| Compound | Space group | Case | Functional | Electron affinity [eV] |
|---|---|---|---|---|
| BaBAsS<sub>4</sub>(001) | Pnma, #62 | top layer Ba, then 2 S, from the bulk band edges | r²SCAN+rVV10 | 2.32 |
| CdI2-type GeI<sub>2</sub>(10-11) | P-3m1, #164 | top layer I, then Ge, from the bulk band edges | r²SCAN+rVV10 | 3.84 |